2H-MoS<sub>2</sub> (P63/mmc) substitutionally doped with arsenic to 7.7×10²⁰ cm⁻³ (2.08% of the sulfur sites) (bulk layered material, neutral dopants in a periodic supercell, r2SCAN+rVV10 lattice constants of the pristine host) was studied in r²SCAN on r²SCAN+rVV10 geometries (remark: the same calculation in HSE06 missed its lab check), where its spin-orbit correction to the optical mass of the rigid-band host at equal hole concentration equals 0.0 %.

SiGe (F-43m) with Sb on 3.7% of the Si sites (8.7×10²⁰ cm⁻³) (ordered alloy, periodic array of neutral dopants, at the undoped r2SCAN lattice) was studied in DFT-r2SCAN (remark: the same calculation in HSE06 missed its lab check), where its SOC-induced change in the optical effective mass (undoped host, rigid-band approximation, same electron concentration) equals 0.0 %.

Within DFT-r2SCAN, antimony-doped 4H-SiC (P6_3mc) containing 1.3×10²¹ cm⁻³ of substitutional Sb_Si (2.78% of that sublattice) (periodic array of neutral dopants, site beside 4 C (quasi-cubic), at the undoped r2SCAN lattice, site symmetry 3m) (remark: the same calculation in HSE06 missed its lab check; another form is close in energy, and other methods may prefer it) is found to have a SOC-induced change in the optical effective mass (undoped host, rigid-band approximation, same electron concentration) of 0.0 %.

2H-WS<sub>2</sub> (P63/mmc) substitutionally doped with vanadium to 3.7×10²⁰ cm⁻³ (2% of the tungsten sites) (bulk layered material, neutral dopants in a periodic supercell, r2SCAN+rVV10 lattice constants of the pristine host) was studied in r²SCAN on r²SCAN+rVV10 geometries (remark: the same calculation in HSE06 missed its lab check), where its spin-orbit correction to the optical mass of the rigid-band host at equal hole concentration equals 0.0 %.

SnO2 (P42/mnm) with Cl on 3.12% of the O sites (1.7×10²¹ cm⁻³) (periodic array of neutral dopants, at the undoped r2SCAN lattice, site symmetry mm2) was studied in DFT-r2SCAN (remark: the same calculation in HSE06 missed its lab check; another form is close in energy, and other methods may prefer it), where its SOC-induced change in the optical effective mass (undoped host, rigid-band approximation, same electron concentration) equals 0.0 %.

P-doped 3C-SiC (F-43m) with 3.7% of the Si sites substituted (1.8×10²¹ cm⁻³) (periodic arrangement of neutral dopant atoms, cell size and shape as in the undoped r2SCAN bulk) was studied in DFT-r2SCAN (remark: the same calculation in HSE06 missed its lab check), where its SOC-induced change in the optical effective mass (undoped host, rigid-band approximation, same electron concentration) equals 0.0 %.

Si<sub>3</sub>Ge (space group P-4m2) with 4.17% of the Si atoms replaced by In (1.5×10²¹ cm⁻³) (ordered alloy, periodic array of neutral dopants, site beside 2 Si and 2 Ge, at the undoped r2SCAN lattice, site symmetry mm2) was studied in DFT-r2SCAN (remark: the same calculation in HSE06 missed its lab check; another form is close in energy, and other methods may prefer it), where its spin-orbit correction to the optical mass of the rigid-band host at equal hole concentration equals 2 %.

Within r²SCAN on r²SCAN+rVV10 geometries, 2H-WSe<sub>2</sub> (P63/mmc) substitutionally doped with niobium to 5.0×10²⁰ cm⁻³ (3.12% of the tungsten sites) (bulk layered material, neutral dopants in a periodic supercell, r2SCAN+rVV10 lattice constants of the pristine host) (remark: the same calculation in HSE06 missed its lab check) is found to have a spin-orbit correction to the optical mass of the rigid-band host at equal hole concentration of -17 %.

4H-SiC (P63mc) with As on 1.56% of the Si sites (7.6×10²⁰ cm⁻³) (periodic array of neutral dopants, site beside 4 C (quasi-cubic), at the undoped r2SCAN lattice, site symmetry 3m) was studied in DFT-r2SCAN (remark: the same calculation in HSE06 missed its lab check; another form is close in energy, and other methods may prefer it), where its SOC-induced change in the optical effective mass (undoped host, rigid-band approximation, same electron concentration) equals 0.0 %.

F-43m InAs containing 5.6×10²⁰ cm⁻³ of Te_As defects (3.12% of As sites) (periodically arranged neutral dopants, cell fixed to the undoped r2SCAN+rVV10 one) was studied in DFT-r2SCAN (remark: the same calculation in HSE06 missed its lab check), where its SOC-induced change in the optical effective mass (undoped host, rigid-band approximation, same electron concentration) equals 0.0 %.

Within DFT-r2SCAN, bulk Si (Fd-3m) containing Sb_Si defects at a site fraction of 1.85% (9.2×10²⁰ cm⁻³) (periodic arrangement of neutral dopant atoms, cell size and shape as in the undoped r2SCAN bulk) (remark: the same calculation in HSE06 missed its lab check) is found to have a SOC-induced change in the optical effective mass (undoped host, rigid-band approximation, same electron concentration) of 0.0 %.

the 4H polytype of SiC (P6₃mc) in which phosphorus occupies 0.781% of the silicon sites (3.8×10²⁰ dopants per cm³) (periodic array of neutral dopants, site beside 4 C (quasi-cubic), at the undoped r2SCAN lattice, site symmetry 3m) was studied in DFT-r2SCAN (remark: the same calculation in HSE06 missed its lab check; another form is close in energy, and other methods may prefer it), where its SOC-induced change in the optical effective mass (undoped host, rigid-band approximation, same electron concentration) equals 0.0 %.